| Formula | Space group | Case | Functional | Remark | Result |
|---|---|---|---|---|---|
| MoWTe$_{4}$ | P-6m2 | - | LDA | doubtful | directionally averaged hole effective mass (harmonic mean) 0.541 m0 |
| NbTaLi$_{2}$O$_{6}$ | R3 | ε$_{biax}$ = +2.25% in the (10-10) plane, all other strains zero | RPBE | doubtful | directionally averaged hole effective mass (harmonic mean) 2.124 m0 |
| AlBiSc$_{2}$O$_{6}$ | R3 | - | PBEsol | - | directionally averaged hole effective mass (harmonic mean) 2.608 m0 |
| HgK$_{6}$Te$_{4}$ | P6$_{3}$mc | - | r²SCAN+D3(BJ) | - | directionally averaged hole effective mass (harmonic mean) 0.869 m0 |
| TiAl$_{2}$PbO$_{6}$ | R32 | - | PBEsol | - | directionally averaged hole effective mass (harmonic mean) 1.569 m0 |
| Cd$_{5}$Se$_{4}$Te | I-4m2 | - | PBEsol | - | directionally averaged hole effective mass (harmonic mean) 0.121 m0 |
| Li$_{5}$PS$_{4}$Cl$_{2}$ | Amm2 | +0.5% isotropic strain within the (001) plane | PBEsol | - | directionally averaged hole effective mass (harmonic mean) 1.411 m0; elastic strain energy 0.155 meV atom⁻¹; direction-averaged in-plane stress σ$_{ip}$ (positive for tension) 0.331 GPa |
| WHfO$_{5}$ | Pmn2$_{1}$ | ε$_{biax}$ = +2% in the (010) plane, all other strains zero | PBE | - | directionally averaged hole effective mass (harmonic mean) 4.472 m0; direction-averaged in-plane stress σ$_{ip}$ (positive for tension) 7.171 GPa |
| TaAlO$_{4}$ | P-4m2 | - | rSCAN | doubtful | directionally averaged hole effective mass (harmonic mean) 1.038 m0 |
| B$_{4}$AlSbAs$_{4}$ | Cm | under +3% shear between [010] and [001] | WC | - | directionally averaged hole effective mass (harmonic mean) 0.241 m0 |
| Al$_{2}$GaInO$_{6}$ | Cm | +3% isotropic strain within the (010) plane | PBEsol | - | directionally averaged hole effective mass (harmonic mean) 3.849 m0; elastic strain energy 18.78 meV atom⁻¹; direction-averaged in-plane stress σ$_{ip}$ (positive for tension) 9.352 GPa |
| SnBaO$_{3}$ | I4/m | in the unit cell of BaTiO$_{3}$ | r2SCAN | - | directionally averaged hole effective mass (harmonic mean) 2.987 m0 |
| Ge2BiSb3S8 | Cm | - | rev-vdW-DF2 | doubtful: the gap is so narrow that the bands may be inverted | directionally averaged hole effective mass (harmonic mean) 0.377 m0 |
| GaY$_{2}$N$_{3}$ | Cm | - | PBEsol | doubtful | directionally averaged hole effective mass (harmonic mean) 2.524 m0 |
| rock-salt RbBr | Fm-3m | - | AM05 | - | directionally averaged hole effective mass (harmonic mean) 1.583 m0 |
| HgZn4Se4Te | Imm2 | +2.4% biaxial strain in the (001) plane, other dimensions held | PBE | doubtful: the gap is so narrow that the bands may be inverted | directionally averaged hole effective mass (harmonic mean) 0.094 m0 |
| Mo$_{2}$S$_{3}$Te | P3m1 | ε$_{biax}$ = -4.5% in the (0001) plane, all other strains zero | PBE+D3(BJ) | doubtful: the gap is so narrow that the bands may be inverted | directionally averaged hole effective mass (harmonic mean) 0.690 m0 |
| Ta$_{2}$AlLuO$_{8}$ | P2 | - | PBE | - | directionally averaged hole effective mass (harmonic mean) 1.931 m0 |
| ZnK6Se4 | #186 | +1.5% biaxial strain in the (0001) plane | r2SCAN | - | directionally averaged hole effective mass (harmonic mean) 1.077 m0; elastic strain energy 1.678 meV atom⁻¹; direction-averaged in-plane stress σ$_{ip}$ (positive for tension) 0.581 GPa |
| ZrHf$_{3}$O$_{8}$ | Pmm2 | ε$_{biax}$ = +2.4% in the (100) plane, all other strains zero | PBE | doubtful | directionally averaged hole effective mass (harmonic mean) 1.361 m0 |
| Ga$_{3}$InN$_{4}$ | P3m1 | - | PBEsol | - | directionally averaged hole effective mass (harmonic mean) 0.383 m0 |
| Zn2SbAsO7 | C2/m | - | PBEsol | doubtful | directionally averaged hole effective mass (harmonic mean) 1.780 m0 |
| AlScLuYO$_{6}$ | R3 | in the unit cell of LuInScAlO$_{6}$ | r2SCAN | - | directionally averaged hole effective mass (harmonic mean) 1.955 m0 |
| AlInO$_{3}$ | C2/m | - | PBE | doubtful | directionally averaged hole effective mass (harmonic mean) 0.831 m0 |
| BaMgTe2O7 | Ama2 | -3% uniaxial strain along [100] | r2SCAN | doubtful | directionally averaged hole effective mass (harmonic mean) 1.517 m0 |
| MoTe4Br | P-1 | - | r²SCAN+D3(BJ) | doubtful | directionally averaged hole effective mass (harmonic mean) 0.853 m0 |
| Ga$_{2}$SrSe$_{4}$ | Cccm | +2.4% isotropic strain within the (010) plane | GLLB-SC | - | directionally averaged hole effective mass (harmonic mean) 0.774 m0 |
| CsRb$_{3}$Cl$_{3}$I | Pm-3m | uniaxial strain ∥ [110]: -2% | LDA | - | directionally averaged hole effective mass (harmonic mean) 1.048 m0; elastic strain energy 0.639 meV atom⁻¹; longitudinal stress in uniaxial tension (+) or compression (−) -0.270 GPa |
| B1 MgS | - | under +3.6% shear between [001] and [110] | optB88-vdW | - | directionally averaged hole effective mass (harmonic mean) 0.520 m0; elastic strain energy 4.055 meV atom⁻¹; shearing stress 2.048 GPa |
| InYN$_{2}$ | Cm | - | PBE | doubtful | directionally averaged hole effective mass (harmonic mean) 0.762 m0 |
| BiSnSbTe$_{4}$ | - | free-standing 2D crystal, under an in-plane biaxial strain of -3% | WC | - | directionally averaged hole effective mass (harmonic mean) 0.148 m0; elastic strain energy 14.17 meV atom⁻¹; mean in-plane stress (σ$_{xx}$ + σ$_{yy}$)/2 (negative in compression) -3.422 N/m |
| ZrSi$_{4}$GeN$_{8}$ | I-4 | +1.6% isotropic strain within the (001) plane | r2SCAN | doubtful | directionally averaged hole effective mass (harmonic mean) 2.126 m0 |